Within PET-OMAD-S (machine-learned potential), germanium on the aluminum site (Ge_Al) (next to 2 Al) in Al3CuY3 in P-1 (1 in every 12 substituted) is found to have a substitutional energy of -1.40 eV.
Ga2In2N3As in P3m1 was studied in DFT (PBEsol), where its wavenumber of the lowest-lying optical phonon at the Brillouin zone centre (negative if imaginary) equals 46.57 cm-1.
Within SG4, a GaZn4Zr5(110) slab in P4/mmm (thickness t = 8.7 Å) is found to have a N(E) within ~0.2 eV of E_F of 0.915 states/eV per atom.
Within DFT (r2SCAN), a Ru2Mo(110) slab in C2/m (thickness t = 10.5 Å) is found to have a surface energy σ of 3.12 J/m².
Within DFT (PBEsol), SnHgMg2S3Te in Imm2 is found to have an atomic volume of 22.9 Å³/atom.
Within hybrid DFT (HSE06), cadmium on the calcium site (Cd_Ca) in Pd3MgCa2Sb4 in P-4m2 (1 in every 8 substituted) is found to have a N(E) within ~0.4 eV of E_F of 0.291 states/eV per atom.
Within PBEsol+SOC, the (001) surface of VCoAs in Pnma (10.3 Å film) is found to have a work function Φ of 4.31 eV.
CdRb3KP2 in R3m was studied in DFT (r2SCAN), where its density ρ equals 2.820 g/cm^3, its mean nearest-neighbour distance equals 2.974 Å, its unit-cell edge length a equals 5.922 Å, its c lattice constant equals 27.32 Å, its average nearest-neighbor distance around Rb (CN = 9) equals 3.736 Å and its average nearest-neighbor distance around K (CN = 9) equals 3.763 Å.
Indium on the silicon site (In_Si) in Pt3SrSi2 in P6/mmm (1 in every 12 substituted) was studied in r2SCAN+rVV10+SOC (remark: doubtful: it includes the strain energy of another functional's geometry), where its substitutional energy equals 0.32 eV.
Within DFT (PBEsol), In4HgP4S in R3m is found to have a m_e* of 0.04 m₀.
Within hybrid DFT (HSE06), a Fe4TaHf5(110) slab in P4/mmm (thickness t = 8.8 Å) (remark: doubtful: it includes the strain energy of another functional's geometry) is found to have a surface energy σ of 2.63 J/m².
A neutral vacancy on the aluminum sublattice (V_Al) (next to 10 Al and 2 Au) in Al7Au in Fm-3m (64-site supercell) was studied in DFT (r2SCAN) (remark: doubtful), where its N(E) within ~0.4 eV of E_F equals 0.375 states/eV per atom.
Within DFT (r2SCAN), Rb4CsBr5 in I4/mmm is found to have a m_e* of 0.39 m₀.
Ag12Sn2BiSb in I4/mmm was studied in LDA (VWN), where its N(E) within ~0.4 eV of E_F equals 0.287 states/eV per atom.
Within DFT (PBEsol), mercury on the indium site (Hg_In) in rock-salt indium nitride (1 in every 16 substituted) is found to have a substitutional energy of 2.87 eV.
Pt6CoFe in Fm-3m was studied in DFT (r2SCAN), where its total magnetic moment per atom equals 0.93 μB per atom.
InZn3Pd4La2 in P-4m2 was studied in DFT (r2SCAN), where its N(E) within ~0.4 eV of E_F equals 0.581 states/eV per atom.
Rhodium on the copper site (Rh_Cu) in Al3Cu2 in P-3m1 (1 in every 18 substituted) was studied in DFT (r2SCAN), where its unit-cell edge length a equals 4.114 Å, its c lattice constant equals 4.979 Å, its average distance from the dopant site to its 11 nearest neighbors equals 2.603 Å and its volumetric strain based on volume per atom equals 0.332 %.
Within DFT (PBEsol), a TaSc8(001) slab in I4/mmm (thickness t = 4.5 Å) is found to have a N(E) within ~0.2 eV of E_F of 2.029 states/eV per atom.
Nickel on the cobalt site (Ni_Co) (site 5 of 7) in CuCo in P3m1 (14.3% Ni substitution) was studied in DFT (PBEsol), where its N(E) within ~0.4 eV of E_F equals 0.788 states/eV per atom, its spin polarisation in the vicinity of the Fermi level equals -52.25 %, its net spin magnetisation per cell equals 10.13 μB and its largest single-site spin moment (m_max) equals 1.655 μB.
an Al12Ti(001) slab in Im-3 (thickness t = 3.8 Å) was studied in DFT (PBEsol), where its surface energy σ equals 1.25 J/m².
Within DFT (PBEsol), an AgLi2AsS4(100) slab in I-42m (thickness t = 13.9 Å) is found to have a surface energy σ of 0.49 J/m².
Within DFT (r2SCAN), the (100) surface of LaPt2ZnSi in P4/nmm (6.3 Å film) is found to have a work function Φ of 3.75 eV.
PbFCl-type HoSF was studied in hybrid DFT (HSE06), where its total magnetic moment per atom equals 1.33 μB per atom.